When tricarbonyl(trimethylenemethane)ruthenium adsorbed on a full inhibitor layer of (dimethylamino)trimethylsilane (bound by SiMe3(NMe2) + H* → SiC3H9* + C2H7N; 2.8 per nm²) on a-SiO₂ (4.1 OH/nm²) (supercell area of 1.45 nm²) is calculated with r2SCAN+rVV10 (remark: not checked against measurements; one patch of a glass that a learned potential made; the slab has a lower form), the molecular ΔE_ads (negative for binding) is -0.53 eV.